Simulation summary

formula  space group  system  functional  remark  result
pristine (-111) facet of m-ZrO2  -  C atom (bonded to O and Co, and to O of the surface) of intact adsorbed CoCp(CO)2, θ = 0.75 nm⁻²  HSE06 ΔSCF on r2SCAN+rVV10 geometries  its lab check passed, but had no case like this; less sure, as electrons probably drifted into a level that the hole pulls down  C 1s BE (vs. E_vac of the adsorbate-free surface, one-point calibration to experiment) 292.23 eV
α-quartz silica  P3221  C–vacancy complex (C_Si–V_O), net magnetization 0 μB (q = 0), 1 μB (q = -1), metastable geometry for q = 0  DD-r2SCAN  it has rearranged away from the named sites  configuration-coordinate difference ΔQ between the q = 0 and q = -1 equilibrium geometries 2.89 amu^½ Å; maximum atomic displacement between charge states 0 and -1 0.29 Å